Task: estimate the DFT-LDA result for SnMoS2Se2 (P1).
Answer: DOS within ~0.4 eV of EF 0.385 states/eV per atom

Task: estimate the WC result for Pb incorporated on the Sn sublattice in AgCu₄Sn (F4̄3m, no. 216) (substitution level 1/4).
Answer: DOS within ~0.4 eV of EF 0.368 states/eV per atom

Q: What does GAM give for the (100) face of ordered Mg₀.₄Zn₀.₆S (I4̄m2, no. 119) (3.9 Å thick film)?
A: The ionization potential (IP) is 6.44 eV.

Q: What does PET-OMat-S+D3(BJ) (machine-learned potential) give for ordered ZrS₁.₅Se₀.₅ (C2/m, no. 12) (remark: without LO-TO splitting)?
A: The top zone-centre optical mode is 324 1/cm.

Task: estimate the MS-PBEl result for neutral antisite Cu on the W sublattice (site 2 of 3) in W₄IrCuAl₁₀ (P4/mmm, no. 123) (32-atom host supercell).
Answer: DOS within ~0.4 eV of EF 0.356 states/eV per atom

Q: What does r2SCAN meta-GGA give for Sn incorporated on the Si sublattice in strontium orthosilicate (Sr₂SiO₄) (Fddd, no. 70) (substitution level 1/6)?
A: The substitutional energy is 5.29 eV.

Q: What does DFT (PBEsol) give for K₂LaO₆At (Fm3̄m, no. 225) (remark: doubtful)?
A: The ε∞ (isotropic average) is 4.505 and the directionally averaged long-wavelength refractive index is 2.123.

Q: What does HSE06 hybrid DFT give for Bi incorporated on the Ge sublattice (site 3 of 3) in ordered Sn₀.₂₅Ge₀.₇₅O₂ (Pmmm, no. 47) (substitution level 1/9)?
A: The calculated max. energy gap near EF is 1.620 eV and the calculated HOMO-LUMO energy gap ΔEHL is 0.000 eV.

Task: estimate the r2SCAN+SOC result for Si₄CGe₃ (I4̄2m, no. 121) (remark: doubtful: it includes the strain energy of another functional's geometry).
Answer: ΔEf 0.10 eV atom⁻¹

Q: What does optPBE-vdW give for Ga substituting for Ti in MgTiF6 (R-3) (1 in 4)?
A: The calculated max. energy gap near EF is 4.532 eV and the calculated HOMO-LUMO energy gap ΔEHL is 0.000 eV.

Q: What does SCAN+rVV10 give for P incorporated on the Se sublattice in HfSe (I4₁md, no. 109) (substitution level 1/18) (remark: doubtful: it includes the strain energy of another functional's geometry)?
A: The substitutional energy is -0.27 eV.

Task: estimate the DFT (PBEsol) result for BaCoAuP (P4/nmm, no. 129).
Answer: average volume per atom 20.6 Å³ per atom